At the DFT (r2SCAN) level, Cr substituting for Mn in a sheet of VMn3Te8 (1 in 9) (remark: doubtful) shows a net spin moment of the cell of 30.78 μB.
According to hybrid DFT (HSE06), a (110) thin film of ZnIr₄Fe (around 8 angstroms thick, outermost iron swapped out for manganese) has a work function of 5.01 eV.
At the hybrid DFT (HSE06) level, a (110) thin film of lead hexafluorozirconate (around 9 angstroms thick, outermost fluorine swapped out for chlorine) shows a theoretical band gap of 5.46 eV.
According to DFT (LDA), Mo₃Ti₂(112̄0) (#166) (t_film = 13.2 Å) has a theoretical band gap of 0.00 eV.
According to DFT (r2SCAN), the Ta_Zr defect (14-fold site) in Pt₅Zr₃ (#123) (1/12 substitution) has a density of states within about 0.4 eV of the Fermi level of 0.443 states/eV per atom.
According to hybrid DFT (HSE06), O substituting for C (site 4 of 5) in Ta5TiC5Si (Cm) (20% O) has a density of states within about 0.4 eV of the Fermi level of 0.271 states/eV per atom.
At the OFR2 level, the neutral Sn_Ga defect in Sn₂GaFe₃ (#191) (36-atom supercell) (remark: doubtful) shows a net spin moment of the cell of 0.458 μB and a largest spin moment on one atom of 2.106 μB.
At the r²SCAN+D3(BJ) level, As substituting for Te (site 2 of 3) in HfPt3Se5Te3 (P3m1) (1 in 9) shows a substitution energy of 0.58 eV.